DFT results

AuLaSe2 (Pnnm, orthorhombic) was studied in vdW-DF, where its formation energy per atom equals -1.32 eV/atom. Within r²SCAN+SOC, SnZnY (P6_3/mmc, hexagonal) is found to have an average DOS within approximately ±0.4 eV of the Fermi level of 0.174 states/eV per atom. Within MACE-MPA-0 (machine-learned potential), Ni2PtCo3W2 (Pmm2, orthorhombic) is found to have a formation energy per atom of -0.02 eV/atom. Within r²SCAN, magnesium metasilicate (MgSiO3) (P2_1/c, monoclinic) is found to have an electron effective mass m* of 0.44 m0. Sn4GeS4Se6 (P3m1) was studied in rev-vdW-DF2 (remark: doubtful: the gap is so narrow that the bands may be crossed or inverted), where its calculated smallest direct gap equals 0.461 eV. Within HSE, CoNd2O4 (I4/mmm, tetragonal) is found to have a total magnetic moment per atom of 1.29 μB per atom. V3CuN (Pm-3m) was studied in DFT-LDA, where its wavenumber of the lowest-lying optical phonon at the Brillouin zone centre (negative if imaginary) equals 177.1 cm-1. InRuTaSc (P4mm, tetragonal) was studied in r²SCAN, where its ρ equals 9.799 g cm⁻³, its nearest-neighbor distance averaged over all atoms equals 2.801 Å, its lattice parameter a equals 3.077 Å, its lattice constant c equals 7.906 Å and its Ta-site bond length averaged over the 13 nearest neighbours equals 2.973 Å.